| crystal | symmetry | system | functional | remark | result |
|---|---|---|---|---|---|
| LaNiSnSi | Cmcm | - | r²SCAN | - | theoretical E_gap 0.00 eV |
| Zn₂In₃ | - | (100) surface slab, ~11 Å thick | HSE06 | - | DOS near E_F (about ±0.2 eV) 0.377 states/eV per atom |
| Ga₂Al₅P₇ | Imm2 | - | HSE06 | - | theoretical largest gap near E_F 2.199 eV; theoretical HOMO-LUMO gap 2.199 eV |
| Ca₂Pt₃CuAs₄ | C222 | - | r²SCAN | - | DOS near E_F (about ±0.4 eV) 0.331 states/eV per atom |
| RbLi₂F₃ | I4/mmm | (100) face, d_slab = 3.8 Å | WC | doubtful | theoretical E_g^dir 6.508 eV |
| Mg₄Pd₃Cu | C2/m | - | r²SCAN | - | volume per atom 15.6 A^3/atom |
| RaPtBr2Cl4 | C2 | - | HSE06 | - | theoretical E_gap 2.50 eV |
| Cd₂HgSe₃ | P2₁ | neutral Cd-on-Hg antisite, relative to the pure elements, supercell of 24 atoms | r2SCAN+D3(BJ)-ATM | doubtful: it includes the strain energy of another functional's geometry | ΔE_f -1.01 eV |